DFT results

Crystal & Symmetry & Theory & Remark & Result & observed \\
\hline
K4La3CeTe8 & R-3m, no. 166 & HSE06 & - & calculated E_gap 2.18 eV & - \\
Sr3CoRhO6 & C2/c, no. 15 & r2SCAN+U & - & C44 55.9 GPa; C55 70.9 GPa; C66 36.5 GPa; C15 4.7 GPa; C25 -11.4 GPa; C35 -0.7 GPa & - \\
Sr3CaPu2N6 & C2/m & r²SCAN & - & net spin moment 0.50 μB per atom & - \\
MnSbF2 & R-3m & r2SCAN+U+rVV10 & - & Mn–F nearest-neighbor distance 2.11 Å; nearest-neighbour Sb–Sb distance 3.22 Å & - \\
RbFe(HPO3)2 & P6_3mc, no. 186 & r2SCAN+U & - & CBM effective mass 6.90 m_0 & - \\
C14H24Cl12MnN8Nb6 & Fm-3m, no. 225 & r2SCAN+rVV10 shifted to the HSE06 gap & - & α at 589 nm (direct transitions only) 63 per μm; ideal PCE at 0.5 μm absorber thickness (direct transitions only) 9.5 % & - \\
Sr2PdSnO6 & P2_1/c, no. 14 & HSE06 & - & calculated minimum direct band gap 2.00 eV; calculated E_gap with SO coupling 1.97 eV; calculated smallest direct gap including spin–orbit coupling (SOC) 1.97 eV & - \\
Li3Ba2NbN4 & C2/c & r²SCAN & - & energy separation between the two highest valence bands 0.00 eV & - \\
La2IrZn7 & P-4m2, no. 115 & r²SCAN & - & imaginary part of the dielectric constant due to interband transitions at 0.5 eV 118; imaginary part of the dielectric constant due to interband transitions at 0.75 eV 67; imaginary part of the dielectric constant due to interband transitions at 1 eV 43; imaginary part of the dielectric constant due to interband transitions at 1.25 eV 31; imaginary part of the dielectric constant due to interband transitions at 1.5 eV 23; imaginary part of the dielectric constant due to interband transitions at 2 eV 15 & - \\
Bi4MgO9 & P2/c & r²SCAN & - & C11 122 GPa; C12 65.1 GPa; C13 91.1 GPa; C22 154 GPa; C23 62.4 GPa; C33 134 GPa & - \\
VW2Cr & Fm-3m & r²SCAN & - & N(E_F) including spin-orbit coupling 0.45 per eV per atom; cohesive energy with SOC 5.80 eV atom⁻¹ & - \\
BaRu2Si2 & I4/mmm, no. 139 & r²SCAN & - & imaginary part of the dielectric constant due to interband transitions at 0.5 eV 28; imaginary part of the dielectric constant due to interband transitions at 0.75 eV 19; imaginary part of the dielectric constant due to interband transitions at 1 eV 14; imaginary part of the dielectric constant due to interband transitions at 1.25 eV 9.4; imaginary part of the dielectric constant due to interband transitions at 1.5 eV 11; imaginary part of the dielectric constant due to interband transitions at 2 eV 13 & - \\
Mn7CrO16 & P2/m & r2SCAN+U & - & bulk-to-shear modulus ratio 1.56; longitudinal elastic wave velocity (v_l) 6.91 km s⁻¹; shear wave velocity 4.07 km s⁻¹; mean sound velocity v_m 4.51 km s⁻¹; Debye temperature T_D 603 K; glass limit of κ_lat 1.7 W/mK & - \\
C14H15N3O4S & P-1, no. 2 & r2SCAN+rVV10 & - & H–N nearest-neighbor distance 1.02 Å; C–H nearest-neighbor distance 1.08 Å; C–O nearest-neighbor distance 1.23 Å; O–N nearest-neighbor distance 1.23 Å; C–N nearest-neighbor distance 1.33 Å; nearest-neighbour C–C distance 1.36 Å & - \\
VGaAl2 & I-4m2, no. 119 & r²SCAN & - & volume 14.3 A^3/atom & - \\
La5Ga & C2/m, no. 12 & r²SCAN & - & average net Bader charge per La atom 0.31 e; average net Bader charge per Ga atom -1.57 e & - \\
NbPd6Zn & P4/mmm, no. 123 & r²SCAN & metallic, and in good metals electrons carry most of the heat & electronic thermal conductivity from the Wiedemann–Franz law at 300 K 41 W/mK; bulk-to-shear modulus ratio 2.53; longitudinal elastic wave velocity (v_l) 5.08 km s⁻¹; shear wave velocity 2.59 km s⁻¹; mean sound velocity v_m 2.90 km s⁻¹; Debye temperature T_D 351 K; glass limit of κ_lat 0.94 W/mK & - \\
paraelectric hexagonal yttrium manganite & P6_3/mmc, no. 194 & r2SCAN+U & - & net spin moment 0.00 μB per atom & YMnO3 (hexagonal, P63cm): saturation moment per atom 0.04 μB (in a saturating field, average per Mn over oxygen-deficient strained film on Al2O3 with coexisting ferromagnetic and antiferromagnetic regions, SQUID magnetometry) \\
Ca6Au5Ga & Immm & r²SCAN & - & average net Bader charge per Ca atom 1.38 e; average net Bader charge per Au atom -1.42 e; average net Bader charge per Ga atom -1.15 e & - \\
NaEuP2O7 & P21/c & r²SCAN & - & effective mass of electrons at an angle of 13° to [10−1] 6.8 m_0; m_e* at 31° from the (100) plane normal 13 m_0 & - \\
AsIF3 & Pc, no. 7 & r2SCAN+rVV10 & - & ΔH_f -1.79 eV atom⁻¹ & - \\
Hf3Mo3AsP2 & P-62m, no. 189 & r²SCAN & - & absolute value of eQV_zz/h at the molybdenum nucleus 2.35 MHz; highest-frequency Mo NQR line 0.664 MHz; arsenic electric field gradient (V_zz) -2.79 ×10²¹ V/m²; (V_xx − V_yy)/V_zz at the As site 0.00; absolute value of eQV_zz/h at the arsenic nucleus 21.0 MHz; highest-frequency As NQR line 10.5 MHz & - \\
Sc6FeAs2 & P-62m & r²SCAN & - & density of electronic states at ε_F 0.77 per eV per atom & - \\
MgAu5As & P4/mmm, no. 123 & HSE06 & - & calculated E_gap with SO coupling 0.00 eV & - \\
Ba3Rh7B2 & R-3m, no. 166 & r²SCAN & - & boron electric field gradient (V_zz) -0.60 ×10²¹ V/m²; (V_xx − V_yy)/V_zz at the B site 0.00; absolute value of eQV_zz/h at the boron nucleus 0.591 MHz; highest-frequency B NQR line 0.296 MHz & - \\
Rb3IrH6 & Fm-3m, no. 225 & HSE06 & - & calculated E_gap 4.52 eV & - \\
La2Pd3ZnP4 & P-4m2, no. 115 & r²SCAN & - & Zn 3d electron count per atom (filled states) 9.9; DOS-weighted average of E − E_F over occupied Zn 3d states -8.15 eV; P 3p electron count per atom (filled states) 3.7; DOS-weighted average of E − E_F over occupied P 3p states -4.16 eV & - \\
YAuSb2 & P4/nmm, no. 129 & r²SCAN & - & calculated E_gap with SO coupling 0.00 eV & - \\
La4IrTe2Se & P2/m & r2SCAN+rVV10 & - & mean Bader basin volume V_Bader of La 23.5 Å³; mean Bader basin volume V_Bader of Ir 35.8 Å³; mean Bader basin volume V_Bader of Te 42.3 Å³; mean Bader basin volume V_Bader of Se 33.3 Å³ & - \\
LaUO2I2 & P4mm, no. 99 & HSE06 & - & calculated minimum direct band gap 2.03 eV & - \\
RbVO2(HPO4) & Pbca, no. 61 & r2SCAN shifted to the HSE06 gap & - & n(0) 1.78; high-frequency dielectric constant 3.17; n(589 nm) 1.83; Δn(λ → ∞) 0.167; birefringence Δn at 589 nm 0.202; Abbe coefficient 21 & - \\
Fe3Pt4Ag & P4/mmm, no. 123 & r2SCAN+SOC & - & magnetic anisotropy energy density 4.87 MJ/m³; anisotropy energy E_ani 1.2 meV per magnetic atom; anisotropy field B_a 11 T; hardness parameter κ 2.23; theoretical maximum energy product 244 kJ/m³; total spin magnetisation (μ₀M_spin) 1.11 T & - \\